Calculations on the gas-phase oxidative-addition pathway from Mo(CO)5 + HBr to MoHBr(CO)5 with ωB97X-D3(BJ) yield a transition-state entropy at 298 K and 1 bar (relative to the separated reactants, singlet path, step 2 of 2) of -135.6 J/(mol K) and a zero-point contribution to the transition-state enthalpy (relative to the separated reactants, singlet path, step 2 of 2) of -0.9 kJ/mol.

With ωB97X-D3(BJ), we obtain for the gas-phase reaction Ti(N(CH3)2)4 + SiH3NHSiH3 → Ti(N(SiH3)2)(N(CH3)2)3 + HN(CH3)2 (second reactant: a molecular model of an imide bridge; surface modeled: silicon nitride) a transition-state entropy at 298 K and 1 bar (relative to the separated reactants, singlet path, step 2 of 2) of -210.6 J/(mol K) and a zero-point contribution to the transition-state enthalpy (relative to the separated reactants, singlet path, step 2 of 2) of 8.6 kJ/mol.

Calculations on the gas-phase reaction Mo(CO)5 + SiH(OSiH3)3 → MoH(Si(OSiH3)3)(CO)5 (second reactant: a molecular model of a hydride; surface modeled: silica) with ωB97X-D3(BJ) yield a transition-state entropy at 298 K and 1 bar (relative to the separated reactants, singlet path) of -186.7 J/(mol K) and a zero-point contribution to the transition-state enthalpy (relative to the separated reactants, singlet path) of 2.6 kJ/mol.

Calculations on the gas-phase protolysis Rh(NH2)2Cl + NH3 → Rh(NH2)3 + HCl with ωB97X-D3(BJ) yield a transition-state entropy at 298 K and 1 bar (relative to the separated reactants, singlet path) of -146.2 J/(mol K) and a zero-point contribution to the transition-state enthalpy (relative to the separated reactants, singlet path) of 0.1 kJ/mol.

With ωB97X-D3(BJ), we obtain for the gas-phase ligand exchange between Mo(N(CH$_3$)$_2$)4 and SiH$_2$Cl$_2$ yielding Mo(N(CH$_3$)$_2$)3(SiHCl$_2$) and HN(CH$_3$)$_2$ a transition-state entropy at 298 K and 1 bar (relative to the separated reactants, singlet path, step 1 of 2) of -154.4 J/(mol K) and a zero-point contribution to the transition-state enthalpy (relative to the separated reactants, singlet path, step 1 of 2) of -1.9 kJ/mol.

With ωB97X-D3(BJ), we obtain for the gas-phase ligand exchange Rh(C2H4)2(acac) + SiH3N(CH3)2 → Rh(N(CH3)2)(C2H4)2 + SiH3OC(CH3)(CHC(CH3)(O)) (acac: acetylacetonate) a transition-state entropy at 298 K and 1 bar (relative to the separated reactants, singlet path, step 1 of 2) of -225.8 J/(mol K) and a zero-point contribution to the transition-state enthalpy (relative to the separated reactants, singlet path, step 1 of 2) of 10.9 kJ/mol.